{"compound": "HfO6Ti2", "space_group": "Fddd", "method": "r²SCAN+rVV10", "mass density [g/cc]": 5.61, "formation energy with respect to competing phases [meV/atom]": 51, "E_coh per atom [eV/atom]": 7.23}